Computed values

| crystal | space group | theory | formation energy [eV per atom] |
|---|---|---|---|
| ZrNb$_3$Cr$_2$Mn$_6$ | #8 | r2SCAN | -0.1 |
| V2OCl4 | Pmmn | r2SCAN+U+rVV10 | -1.7 |